{"compound": "unsupported 8-cation-layer (011) slab cleaved from ferroelectric o-Hf₀.₅Zr₀.₅O₂ (Pca21)", "system": "1×2 slab, polar along c, layer-by-layer Hf/Zr ordering, each 75 Å² cell carrying 3 added OH⁻ on its positive face and as many H⁺ on its negative face", "method": "r²SCAN+rVV10", "remark": "not checked against measurements; it may have no barrier to the lower form; only metastable", "mean bond length in cation plane 7 from the P+ surface [Å]": 2.134, "mean bond length in cation plane 8 from the P+ surface [Å]": 2.072}